Task: estimate the optPBE-vdW result for Mn_Co (site 2 of 9) in Ru4IrCo9 (P3m1, no. 156) (11.1% Mn).
Answer: density of states within about 0.4 eV of the Fermi energy 1.201 states/eV per atom, spin polarization near EF -8.84 %, total magnetic moment per cell 9.11 μB and maximum spin magnetic moment on a single atom 1.604 μB

Task: estimate the r²SCAN result for Hf3ZrSe6 (R-3).
Answer: density of states within about 0.4 eV of the Fermi energy 0.431 states/eV per atom and E_mix (ref. Hf2Se3 and Zr2Se3, both R-3) -3.226 meV/atom

Task: estimate the HSE result for neutral v_Ti (site 3 of 3) in Ti3VWC5 (R3m, no. 160) (40-atom cell) (remark: doubtful: the average over energy may be far from the value at the Fermi level itself, and can even change the other way).
Answer: density of states within about 0.4 eV of the Fermi energy 0.200 states/eV per atom

Q: What does HSE give for MoP2 (Cmc21)?
A: The density of states within about 0.4 eV of the Fermi energy is 0.121 states/eV per atom.

Q: What does HSE give for neutral V_As (site 2 of 3) in Y6PAs5 (C2/m, no. 12) (36-atom cell)?
A: The density of states within about 0.4 eV of the Fermi energy is 0.141 states/eV per atom.

Task: estimate the vdW-DF2 result for Nb_Zr in Sc3Zr (P-6m2, no. 187) (1 in 9).
Answer: density of states within about 0.4 eV of the Fermi energy 1.648 states/eV per atom

Task: estimate the GGA-PBEsol result for C_B in Sc2NbB6 (P6/mmm, no. 191) (8.33% C) (remark: doubtful: the average over energy may be far from the value at the Fermi level itself, and can even change the other way).
Answer: density of states within about 0.4 eV of the Fermi energy 0.121 states/eV per atom

Task: estimate the TM result for HfTa3C4 (Cmmm, no. 65).
Answer: density of states within about 0.4 eV of the Fermi energy 0.287 states/eV per atom

Task: estimate the r2SCAN+D3(BJ) result for TiSn3S5Se3 (P1, no. 1) (remark: doubtful: the average over energy may be far from the value at the Fermi level itself, and can even change the other way).
Answer: density of states within about 0.4 eV of the Fermi energy 0.213 states/eV per atom

Q: What does r²SCAN give for Ca_Y (14-fold site) in Y5Ir3 (P63/mcm, no. 193) (1 in 20)?
A: The density of states within about 0.4 eV of the Fermi energy is 0.633 states/eV per atom.

Q: What does GGA-PBEsol give for TaIr8Al27 (R3m, no. 160) (far pair)?
A: The density of states within about 0.4 eV of the Fermi energy is 0.207 states/eV per atom and the pairwise interaction energy ΔE_int (positive = repulsive) is 0.072 eV.

Task: estimate the r2SCAN-L result for Ge_Si in LaRh6Si3Sb (P-6m2, no. 187) (1 in 9).
Answer: density of states within about 0.4 eV of the Fermi energy 0.422 states/eV per atom

Q: What does SOGGA give for Ir_Pt in A15 Mo3Pt (12.5% Ir) (remark: doubtful)?
A: The density of states within about 0.4 eV of the Fermi energy is 0.996 states/eV per atom.

Q: What does r²SCAN give for Y4Ni2SiGe3 (Cm, no. 8)?
A: The density of states within about 0.4 eV of the Fermi energy is 0.602 states/eV per atom.

Task: estimate the GGA-PBEsol result for PtTe (P63/mmc, no. 194).
Answer: density of states within about 0.4 eV of the Fermi energy 0.539 states/eV per atom

Q: What does GGA-PBEsol give for V2W7 (P-3m1, no. 164)?
A: The density of states within about 0.4 eV of the Fermi energy is 0.437 states/eV per atom.

Task: estimate the HSE result for a neutral Pt vacancy in MoPtNi2 (I4/mmm) (32-atom cell).
Answer: density of states within about 0.4 eV of the Fermi energy 0.553 states/eV per atom

Task: estimate the r2SCAN+rVV10 result for neutral Ti_Pd in TiPdTe4 (P-3m1, no. 164) (24-atom cell).
Answer: density of states within about 0.4 eV of the Fermi energy 0.579 states/eV per atom

Task: estimate the GGA-PBEsol result for P_C (site 3 of 7) in Hf2Ta3V2C7 (R3m, no. 160) (14.3% P).
Answer: density of states within about 0.4 eV of the Fermi energy 0.450 states/eV per atom

Task: estimate the r²SCAN result for neutral Ar_i in Ga2GeBi (I-42d, no. 122) (32-atom cell).
Answer: density of states within about 0.4 eV of the Fermi energy 0.324 states/eV per atom

Q: What does r²SCAN give for Ca2MgZn4Ge3 (P-4m2, no. 115)?
A: The density of states within about 0.4 eV of the Fermi energy is 0.189 states/eV per atom.

Q: What does r²SCAN give for neutral v_V in Ta2VN3 (P-6m2, no. 187) (24-atom cell)?
A: The density of states within about 0.4 eV of the Fermi energy is 0.312 states/eV per atom, the spin polarization near EF is 42.82 %, the total magnetic moment per cell is 1.609 μB and the maximum spin magnetic moment on a single atom is 0.634 μB.

Q: What does r2SCAN+SOC give for BaAu2AlSn (Cmme, no. 67)?
A: The density of states within about 0.4 eV of the Fermi energy is 0.431 states/eV per atom.

Task: estimate the r2SCAN+D3(BJ)-ATM result for neutral H_i in Mg2Ru2P (C2/m, no. 12) (30-atom cell).
Answer: density of states within about 0.4 eV of the Fermi energy 0.328 states/eV per atom